Computed values

Calculations on oxygen-vacancy–nitrogen complex near the interface of an amorphous Al2O3 film on amorphous SiO2 (0.6 Å into the amorphous Al2O3 from interface 1) with HISS (remark: one site in one model; an unsure charge correction; the same calculation in HSE06 missed its lab check) yield an E(+2/+1) − EV, with EV of amorphous Al2O3 of 1.93 eV and an E(+1/0) − EV, with EV of amorphous Al2O3 of 2.28 eV.